| Formula | Space group | System | Theory | Remark | Result |
|---|---|---|---|---|---|
| CrBiO$_4$Cl | #12 | - | r2SCAN | - | ⟨q$_{Bader}$⟩(Bi) 2.08 e; ⟨q$_{Bader}$⟩(Cr) 2.21 e; ⟨q$_{Bader}$⟩(Cl) -0.58 e; ⟨q$_{Bader}$⟩(O) -0.93 e |
| Ag$_3$PtSr$_2$ | #8 | - | r2SCAN | metallic, and in good metals electrons carry most of the heat | bulk modulus divided by modulus of rigidity 2.98; v$_l$ 3.27 km s⁻¹; v$_t$ 1.58 km s⁻¹; average sound velocity 1.77 km s⁻¹; Debye characteristic temperature 182 K; κ$_{ph}$,min 0.43 W m-1 K-1 |
| CsKBiO3 | C2/c | - | HSE06 | - | bandgap calculated with spin–orbit coupling (SOC) 0.00 eV |
| Ga$_{12}$PdLa$_2$ | #125 | - | r2SCAN | - | maximum ρλ over the transport axes 58.5 ×10⁻¹⁶ Ω m² |
| Rb2Pt(SeO3)2 | C2/m | - | HSE06 | - | computed E$_{gap}$ 3.65 eV |
| TiMnZnS$_4$ | #74 | - | r2SCAN | - | 3p orbital population per S atom (occupied states) 4.9; E$_F$-referenced center of mass of the occupied S 3p partial DOS -3.59 eV |
| BiFeO$_3$ (bismuth ferrite) | #6 | - | r2SCAN+U | elastically unstable | single-crystal elastic constant C44 2.1 GPa; single-crystal elastic constant C55 48.5 GPa; single-crystal elastic constant C66 85.5 GPa; single-crystal elastic constant C15 29.5 GPa; single-crystal elastic constant C25 9.2 GPa; single-crystal elastic constant C35 25.8 GPa |
| PuLi$_2$Br$_6$ | #162 | - | r2SCAN+rVV10 shifted to the HSE06 gap | - | index of refraction at 589 nm for light polarized perpendicular to the c-axis 2.13; index of refraction along c at a wavelength of 589 nm 2.01 |
| LiAl2Br8 | C2/m | - | r2SCAN+rVV10 | - | 3p orbital population per Al atom (occupied states) 1.6; 4p orbital population per Br atom (occupied states) 5.3; E$_F$-referenced center of mass of the occupied Br 4p partial DOS -1.45 eV |
| K4GdNp3O12 | C2/m | 237Np Mössbauer spectrum | r2SCAN | - | average Mössbauer isomer shift (IS) referenced to NpAl$_2$ -53 mm/s |
| Pd2Pt8Zn | C2/m | - | r2SCAN | - | nearest-neighbour Pt–Zn distance 2.70 Å; closest Pt–Pt contact distance 2.73 Å; nearest-neighbour Pd–Pt distance 2.74 Å |
| Sr2Ni3RhSn4 | P-4m2 | - | r2SCAN | - | 5p orbital population per Sn atom (occupied states) 3.1; E$_F$-referenced center of mass of the occupied Sn 5p partial DOS -2.83 eV |
| LiTaO3 | C2/m | - | r2SCAN | - | hole mass m$_h$ at 3 degrees from [10−1] 5.2 m_0; hole effective mass along the b axis 9.4 m_0; hole mass m$_h$ at 20 degrees from [101] 28 m_0 |
| Ga$_4$Sc | #74 | - | r2SCAN | - | CIELAB lightness L* 88; CIE a* 0.00; yellowness (b*) 1; CIELAB chroma 2 |
| CuCo$_4$Hf | #216 | - | r2SCAN | - | V/N 12.6 Å3/atom |
| AlCo$_2$Sc$_3$ | #123 | - | r2SCAN | - | PDOS(E$_F$) of scandium 3d orbitals per eV per atom of Sc 0.38; PDOS(E$_F$) of cobalt 3d orbitals per eV per atom of Co 0.15; PDOS(E$_F$) of aluminum 3p orbitals per eV per atom of Al 0.28 |